| crystal | case | functional | remark | energy of the transition state less that on the clean surface, both relative to the gas [eV] |
|---|---|---|---|---|
| reaction Ir(C2H4)2(acac)* → Ir(CH3C(O)CC(CH3)O)(C2H4)2* + H* on Ir(111) precovered with 2.5 acac per nm² | 1.61 nm² cell, acac: acetylacetonate | rev-vdW-DF2 | this method missed its lab check on clean surfaces' barriers; the barrier may be far too high, as the path may not begin at the reactant's lowest pose; it binds differently on the clean surface | 2.11 |
| reaction Rh(MeCp)(chd)* → Rh(cyclo[CH2CHCHCHCHCH])(MeCp)* + H* on Rh(211) precovered with 11.2 H per nm² | 1.78 nm² cell, chd: 1,3-cyclohexadiene | rev-vdW-DF2 | this method missed its lab check on clean surfaces' barriers; the barrier may be too low, as DFT didn't follow the whole path; DFT didn't follow the whole path; the clean surface's value is doubtful; it binds differently on the clean surface | 0.91 |